Simulation summary

Y3Pd5 [P-62m] by r2SCAN meta-GGA -> heat of formation -0.91 eV/atom
half-Heusler ScAuSn [F-43m] by r2SCAN meta-GGA -> heat of formation -0.85 eV/atom
CaNb$_2$O$_4$ [#57] by r²SCAN+rVV10 -> heat of formation -2.99 eV/atom
Cd2TeS [P3m1] by r²SCAN+rVV10 -> heat of formation -0.60 eV/atom